DFT results

Crystal, Space group, Method, Result
NbK3S4, Pnma, r²SCAN+rVV10, hole mass (along b) 2.0 m_e; hole mass (along a) 2.2 m_e; hole mass (along c) 4.8 m_e
Sn3CaTe4, Cmmm, r²SCAN+rVV10, hole mass (along c) 0.035 m_e; hole mass (along b) 0.053 m_e; hole mass (along a) 0.067 m_e
SrZrO3, Imma, r2SCAN, hole mass (along c) 1.9 m_e; hole mass (along a) 2.0 m_e; hole mass (along b) 5.7 m_e
SnCdCs2F6, P4/mmm, r2SCAN, hole mass (in the ab plane) 0.31 m_e; hole mass (along c) 5.7 m_e
Np2CdRb2Se6, C2/m, r²SCAN+rVV10, hole mass (along a) 0.85 m_e; hole mass (along b) 8.0 m_e
double perovskite OsPr2LiO6, -, r2SCAN, hole mass (at 10° from the normal to the ab plane) 2.1 m_e; hole mass (along b) 3.4 m_e; hole mass (at 10° from a) 4.0 m_e
NaTl2PaSe4, P2/m, r²SCAN+rVV10, hole mass (at 2° from the normal to the ab plane) 0.35 m_e; hole mass (along b) 1.3 m_e; hole mass (at 2° from a) 2.3 m_e
FeLi8O6, P-1, r²SCAN+U, hole mass (at 8° from [1−11]) 9.7 m_e; hole mass (at 12° from [011]) 25 m_e